According to r2SCAN+rVV10, rhombohedral carbon diselenide (No. 167) has a harmonic average of the effective mass of holes over crystal directions of 1.915 m_0.

According to GGA-PBEsol, monoclinic Pb3CdSeTe3 (No. 8) (at 2 GPa) (remark: doubtful: the gap is so narrow that the bands may be inverted) has a harmonic average of the effective mass of holes over crystal directions of 0.174 m_0.

According to LDA, In2Te (Cmcm) (at 4 GPa) has a calculated electronic band gap of 0.00 eV.

According to r²SCAN, Na6Si2O7 (P2/c) (-1% biaxial strain in the (001) plane) has a lattice constant a of 8.237 Å, a cell length b of 5.175 Å, a lattice parameter c of 10.29 Å, a ρ_calc of 2.624 g/cm3, a mean nearest-neighbour (NN) spacing of 1.871 Å and a minimum first-shell coordination distance d_min of Na of 2.221 Å.

At the HSE06 level, rhombohedral HgZn3STe3 (No. 160) (+1.5% biaxial strain in the (0001) plane, other dimensions held) shows a calculated smallest valence-to-conduction band gap at the same k-point of 0.578 eV.

According to r²SCAN, monoclinic Rb2SrSn2Te4 (No. 12) has a calculated electronic band gap of 0.87 eV.

According to HSE06, Zr3GeO8 (I-42m) (+1.6% uniaxial strain along [001]) has a lattice constant a of 4.988 Å, a lattice parameter c of 10.62 Å, a ρ_calc of 5.961 g/cm3, a mean nearest-neighbour (NN) spacing of 1.941 Å, a minimum first-shell coordination distance d_min of Zr of 2.038 Å and a longest center-to-vertex distance in the Zr coordination polyhedron of 2.221 Å. Measurements on unstrained Zr3GeO8 (I-42m) find a = 5.005, c = 10.55 Å (neutron diffraction).

According to GGA-PBEsol, monoclinic Rb2Na3Br5 (No. 12) (+1% uniaxial strain along [001], other dimensions held) has a harmonic average of the effective mass of holes over crystal directions of 1.270 m_0, a strain energy E_s of 0.149 meV/atom and a σ_uniaxial (tensile > 0) of 0.275 GPa.